Calculated properties

crystal; space group; functional; result
Sn2SiO6; P21; PET-MAD, harmonic, on a structure that the potential relaxed and DFT didn't; "lowest Γ-point optical phonon frequency from a machine-learned potential (negative if imaginary) 43 cm⁻¹; ML-potential frequency of the top Gamma-point phonon excluding the LO shift 1157 cm⁻¹; minimum phonon frequency over cell-doubling q-points with a machine-learned interatomic potential (negative values denote imaginary frequencies) 15 cm⁻¹; frequency of the most unstable phonon mode with a machine-learned interatomic potential (negative, or 0 if all modes are stable) 0 cm⁻¹; maximum phonon frequency (machine-learning potential) 1166 cm⁻¹; first moment of the normalised phonon DOS from a machine-learned potential 442 cm⁻¹"
AgBi3; P3m1; PET-MAD, harmonic, on a structure that the potential relaxed and DFT didn't; "lowest Γ-point optical phonon frequency from a machine-learned potential (negative if imaginary) -2 cm⁻¹; ML-potential frequency of the top Gamma-point phonon excluding the LO shift 167 cm⁻¹; minimum phonon frequency over cell-doubling q-points with a machine-learned interatomic potential (negative values denote imaginary frequencies) -23 cm⁻¹; frequency of the most unstable phonon mode with a machine-learned interatomic potential (negative, or 0 if all modes are stable) -23 cm⁻¹; maximum phonon frequency (machine-learning potential) 179 cm⁻¹"
Au2Si3Bi; P-4m2; PET-MAD, harmonic, on a structure that the potential relaxed and DFT didn't; "lowest Γ-point optical phonon frequency from a machine-learned potential (negative if imaginary) 48 cm⁻¹; ML-potential frequency of the top Gamma-point phonon excluding the LO shift 468 cm⁻¹; minimum phonon frequency over cell-doubling q-points with a machine-learned interatomic potential (negative values denote imaginary frequencies) 27 cm⁻¹; frequency of the most unstable phonon mode with a machine-learned interatomic potential (negative, or 0 if all modes are stable) -18 cm⁻¹; maximum phonon frequency (machine-learning potential) 470 cm⁻¹"
RuPoBr6; P-31c, trigonal; PET-MAD, harmonic, on a structure that the potential relaxed and DFT didn't; "lowest Γ-point optical phonon frequency from a machine-learned potential (negative if imaginary) 14 cm⁻¹; ML-potential frequency of the top Gamma-point phonon excluding the LO shift 208 cm⁻¹; minimum phonon frequency over cell-doubling q-points with a machine-learned interatomic potential (negative values denote imaginary frequencies) 10 cm⁻¹; frequency of the most unstable phonon mode with a machine-learned interatomic potential (negative, or 0 if all modes are stable) 0 cm⁻¹; maximum phonon frequency (machine-learning potential) 212 cm⁻¹; first moment of the normalised phonon DOS from a machine-learned potential 112 cm⁻¹"
InPd3As3; Pm, monoclinic; PET-MAD, harmonic, on a structure that the potential relaxed and DFT didn't; "lowest Γ-point optical phonon frequency from a machine-learned potential (negative if imaginary) 11 cm⁻¹; ML-potential frequency of the top Gamma-point phonon excluding the LO shift 259 cm⁻¹; minimum phonon frequency over cell-doubling q-points with a machine-learned interatomic potential (negative values denote imaginary frequencies) 6 cm⁻¹; frequency of the most unstable phonon mode with a machine-learned interatomic potential (negative, or 0 if all modes are stable) 0 cm⁻¹; maximum phonon frequency (machine-learning potential) 259 cm⁻¹; first moment of the normalised phonon DOS from a machine-learned potential 152 cm⁻¹"
Hg2Zn3O5; Pc; PET-MAD, harmonic, on a structure that the potential relaxed and DFT didn't; "lowest Γ-point optical phonon frequency from a machine-learned potential (negative if imaginary) 9 cm⁻¹; ML-potential frequency of the top Gamma-point phonon excluding the LO shift 636 cm⁻¹; minimum phonon frequency over cell-doubling q-points with a machine-learned interatomic potential (negative values denote imaginary frequencies) 4 cm⁻¹; frequency of the most unstable phonon mode with a machine-learned interatomic potential (negative, or 0 if all modes are stable) 0 cm⁻¹; maximum phonon frequency (machine-learning potential) 636 cm⁻¹; first moment of the normalised phonon DOS from a machine-learned potential 280 cm⁻¹"
W2ScN5; Cmcm, orthorhombic; PET-MAD, harmonic, on a structure that the potential relaxed and DFT didn't; "lowest Γ-point optical phonon frequency from a machine-learned potential (negative if imaginary) -97 cm⁻¹; ML-potential frequency of the top Gamma-point phonon excluding the LO shift 897 cm⁻¹; minimum phonon frequency over cell-doubling q-points with a machine-learned interatomic potential (negative values denote imaginary frequencies) -91 cm⁻¹; frequency of the most unstable phonon mode with a machine-learned interatomic potential (negative, or 0 if all modes are stable) -97 cm⁻¹; maximum phonon frequency (machine-learning potential) 988 cm⁻¹"
BiSc2O5; P21/c; PET-MAD, harmonic, on a structure that the potential relaxed and DFT didn't; "lowest Γ-point optical phonon frequency from a machine-learned potential (negative if imaginary) 32 cm⁻¹; ML-potential frequency of the top Gamma-point phonon excluding the LO shift 678 cm⁻¹; minimum phonon frequency over cell-doubling q-points with a machine-learned interatomic potential (negative values denote imaginary frequencies) 18 cm⁻¹; frequency of the most unstable phonon mode with a machine-learned interatomic potential (negative, or 0 if all modes are stable) 0 cm⁻¹; maximum phonon frequency (machine-learning potential) 706 cm⁻¹; first moment of the normalised phonon DOS from a machine-learned potential 333 cm⁻¹"
MoPdAg2; P4/nmm; PET-MAD, harmonic, on a structure that the potential relaxed and DFT didn't; "lowest Γ-point optical phonon frequency from a machine-learned potential (negative if imaginary) 6 cm⁻¹; ML-potential frequency of the top Gamma-point phonon excluding the LO shift 225 cm⁻¹; minimum phonon frequency over cell-doubling q-points with a machine-learned interatomic potential (negative values denote imaginary frequencies) -22 cm⁻¹; frequency of the most unstable phonon mode with a machine-learned interatomic potential (negative, or 0 if all modes are stable) -22 cm⁻¹; maximum phonon frequency (machine-learning potential) 240 cm⁻¹"
In2GdO4; Cm, monoclinic; PET-OMat, harmonic, on a structure that the potential relaxed and DFT didn't; "lowest Γ-point optical phonon frequency from a machine-learned potential (negative if imaginary) 27 cm⁻¹; ML-potential frequency of the top Gamma-point phonon excluding the LO shift 597 cm⁻¹; minimum phonon frequency over cell-doubling q-points with a machine-learned interatomic potential (negative values denote imaginary frequencies) 13 cm⁻¹; frequency of the most unstable phonon mode with a machine-learned interatomic potential (negative, or 0 if all modes are stable) 0 cm⁻¹; maximum phonon frequency (machine-learning potential) 597 cm⁻¹; first moment of the normalised phonon DOS from a machine-learned potential 272 cm⁻¹"
GaNiTe2; P3m1, trigonal; PET-MAD, harmonic, on a structure that the potential relaxed and DFT didn't; "lowest Γ-point optical phonon frequency from a machine-learned potential (negative if imaginary) 58 cm⁻¹; ML-potential frequency of the top Gamma-point phonon excluding the LO shift 224 cm⁻¹; minimum phonon frequency over cell-doubling q-points with a machine-learned interatomic potential (negative values denote imaginary frequencies) 16 cm⁻¹; frequency of the most unstable phonon mode with a machine-learned interatomic potential (negative, or 0 if all modes are stable) 0 cm⁻¹; maximum phonon frequency (machine-learning potential) 246 cm⁻¹; first moment of the normalised phonon DOS from a machine-learned potential 133 cm⁻¹"
AgMoSi2; P4/nmm, tetragonal; PET-MAD, harmonic, on a structure that the potential relaxed and DFT didn't; "lowest Γ-point optical phonon frequency from a machine-learned potential (negative if imaginary) 9 cm⁻¹; ML-potential frequency of the top Gamma-point phonon excluding the LO shift 437 cm⁻¹; minimum phonon frequency over cell-doubling q-points with a machine-learned interatomic potential (negative values denote imaginary frequencies) -24 cm⁻¹; frequency of the most unstable phonon mode with a machine-learned interatomic potential (negative, or 0 if all modes are stable) -24 cm⁻¹; maximum phonon frequency (machine-learning potential) 444 cm⁻¹"